Calculated properties

RPBE gives a (100) film of VO2 (about 9 Å thick, with Se for the outermost O) an electronic DOS in a window of about ±0.2 eV centered on the Fermi energy of 0.455 states/eV per atom, an electron spin polarization in an energy window around E<sub>F</sub> of 72.39 % and a largest local magnetic moment (spin contribution) of 1.448 Bohr magnetons. DFT (PBEsol) gives TiGeSi (100) (space group Fdd2) (3.7 Å thick film) an electronic DOS in a window of about ±0.2 eV centered on the Fermi energy of 0.609 states/eV per atom. DFT (PBE) predicts that SrInAl<sub>2</sub>Sb (11-20) (space group P3m1) (6.8 Å thick film) (remark: doubtful) has an electronic DOS in a window of about ±0.2 eV centered on the Fermi energy of 0.477 states/eV per atom. r²SCAN+rVV10 predicts that CrMnB<sub>8</sub> (100) (space group C2/m) (8.1 Å thick film) has an electronic DOS in a window of about ±0.2 eV centered on the Fermi energy of 0.229 states/eV per atom. optB88-vdW predicts that NaAuPb (110) (space group Fmmm) (4.9 Å thick film) has an electronic DOS in a window of about ±0.2 eV centered on the Fermi energy of 0.551 states/eV per atom. DFT (PBE) gives B20 manganese silicide an electronic DOS in a window of about ±0.2 eV centered on the Fermi energy of 0.617 states/eV per atom, an electron spin polarization in an energy window around E<sub>F</sub> of -52.18 % and a largest local magnetic moment (spin contribution) of 0.997 Bohr magnetons. Experiment gives it an ordered moment of 0.4 μB (B20, for Mn, approximate, helical ordered state). revPBE predicts that Al<sub>2</sub>Ru (space group Fm-3m) has an electronic DOS in a window of about ±0.2 eV centered on the Fermi energy of 0.398 states/eV per atom and an average electron speed at the Fermi level of 7.848 10⁵ m/s. DFT (PBEsol) predicts that Co<sub>2</sub>AgCu<sub>2</sub> (001) (space group C2/m) (4.3 Å thick film) has an electronic DOS in a window of about ±0.2 eV centered on the Fermi energy of 1.625 states/eV per atom, an electron spin polarization in an energy window around E<sub>F</sub> of -81.23 % and a largest local magnetic moment (spin contribution) of 1.815 Bohr magnetons. DFT (PBEsol) gives Sc<sub>2</sub>ZnAl (110) (space group Fm-3m) (4.7 Å thick film) an electronic DOS in a window of about ±0.2 eV centered on the Fermi energy of 1.258 states/eV per atom. DFT (PBE) gives HfNb<sub>2</sub>CN<sub>2</sub> (001) (space group Immm) (9.4 Å thick film) an electronic DOS in a window of about ±0.2 eV centered on the Fermi energy of 0.361 states/eV per atom. DFT (PBE) predicts that rutile-type ruthenia (001) (6.2 Å thick film) has an electronic DOS in a window of about ±0.2 eV centered on the Fermi energy of 0.615 states/eV per atom. DFT-LDA predicts that VSiC<sub>2</sub> (11-20) (space group P3m1) (6.3 Å thick film) has an electronic DOS in a window of about ±0.2 eV centered on the Fermi energy of 0.479 states/eV per atom. r2SCAN meta-GGA predicts that Be<sub>3</sub>Mn (space group Pm-3m) has an electronic DOS in a window of about ±0.2 eV centered on the Fermi energy of 0.291 states/eV per atom, an average electron speed at the Fermi level of 5.158 10⁵ m/s, an electron spin polarization in an energy window around E<sub>F</sub> of 13.29 % and a largest local magnetic moment (spin contribution) of 1.482 Bohr magnetons. DFT (PBE) predicts that VMoNi<sub>4</sub> (110) (space group C2/m) (9.8 Å thick film) has an electronic DOS in a window of about ±0.2 eV centered on the Fermi energy of 1.008 states/eV per atom. DFT (PBE) predicts that BiTaS<sub>4</sub> (space group Cm) (remark: doubtful) has an electronic DOS in a window of about ±0.2 eV centered on the Fermi energy of 0.269 states/eV per atom. WC predicts that a (10-10)-oriented film of KSnAs (approximately 7 Å thick, with Bi on the outermost As sites) (remark: doubtful) has an electronic DOS in a window of about ±0.2 eV centered on the Fermi energy of 0.512 states/eV per atom. DFT (PBE) gives VW<sub>2</sub>Si<sub>6</sub> (001) (space group Fmmm) (6.8 Å thick film) an electronic DOS in a window of about ±0.2 eV centered on the Fermi energy of 0.740 states/eV per atom. DFT (PBE) gives TaNbC<sub>2</sub> (11-20) (space group R-3m) (7.8 Å thick film) an electronic DOS in a window of about ±0.2 eV centered on the Fermi energy of 0.465 states/eV per atom. DFT (PBEsol) predicts that the (001) face of palladium monosilicide (PdSi) (space group Pmmn) (20.0 Å thick film) has an electronic DOS in a window of about ±0.2 eV centered on the Fermi energy of 0.204 states/eV per atom. DFT (PBE) gives the (110) surface of Pt2Pd3 (space group Immm) (9.1 Å film) (remark: doubtful) an electronic DOS in a window of about ±0.2 eV centered on the Fermi energy of 2.031 states/eV per atom. DFT-LDA predicts that Pt<sub>2</sub>CdZn (110) (space group P4/mmm) (8.2 Å thick film) has an electronic DOS in a window of about ±0.2 eV centered on the Fermi energy of 0.352 states/eV per atom. DFT (PBEsol) predicts that PbGeCSi (11-20) (space group P3m1) (5.7 Å thick film) has an electronic DOS in a window of about ±0.2 eV centered on the Fermi energy of 0.393 states/eV per atom. DFT (PBEsol) gives Ir<sub>2</sub>Co (space group Immm) an electronic DOS in a window of about ±0.2 eV centered on the Fermi energy of 1.132 states/eV per atom, an average electron speed at the Fermi level of 4.027 10⁵ m/s, an electron spin polarization in an energy window around E<sub>F</sub> of -4.33 % and a largest local magnetic moment (spin contribution) of 0.714 Bohr magnetons. PBE+U gives PtCoOSe (11-20) (space group R3m) (7.9 Å thick film) an electronic DOS in a window of about ±0.2 eV centered on the Fermi energy of 0.206 states/eV per atom.